CaYMgNbO6 (No. 4) by r2SCAN -> shear modulus G 86 GPa, elastic modulus 218 GPa
ScMg2 (No. 129) by r2SCAN -> shear modulus G 30 GPa, elastic modulus 74 GPa
Cu4In3Si4BS16 (No. 81) by r2SCAN -> shear modulus G 26 GPa, elastic modulus 67 GPa
Fe2RhSi6 (Cmmm), no spin by r2SCAN -> shear modulus G 105 GPa, elastic modulus 265 GPa
CrFeCo3RhSi2 (No. 25) by r2SCAN -> shear modulus G 110 GPa, elastic modulus 284 GPa
TaNbRe2 (No. 225) by r2SCAN -> shear modulus G 151 GPa, elastic modulus 386 GPa
cubic CsHgCl3 (No. 221) by r²SCAN+rVV10 -> shear modulus G 14 GPa, elastic modulus 38 GPa
MnFeCo4AlSi (No. 123) by r2SCAN -> shear modulus G 125 GPa, elastic modulus 316 GPa
Pt2GaGe2 (No. 194) by r2SCAN -> shear modulus G 42 GPa, elastic modulus 114 GPa
AgGaS2 (No. 33) by r²SCAN+rVV10 -> shear modulus G 20 GPa, elastic modulus 55 GPa; vs observed: AgGaS2 (I-42d): shear modulus 19 GPa, Young's modulus 52 GPa
HfZrO4 (No. 2) by r2SCAN -> shear modulus G 97 GPa, elastic modulus 251 GPa
CsNiPd14BS2 (P1) by r2SCAN -> shear modulus G 26 GPa, elastic modulus 70 GPa